Pr2Rh5B4 (Fmmm), (010)-oriented surface by PET-MAD -> non-dissociative N2 adsorption energy for structures optimised and evaluated with a machine-learning interatomic potential -1.53 eV
Mn5GeB2 (I4/mcm), (001)-oriented surface by PET-MAD -> non-dissociative N2 adsorption energy for structures optimised and evaluated with a machine-learning interatomic potential -2.15 eV
FeCo3Al2 (P4/mmm), (110)-oriented surface by PET-MAD -> non-dissociative N2 adsorption energy for structures optimised and evaluated with a machine-learning interatomic potential -0.91 eV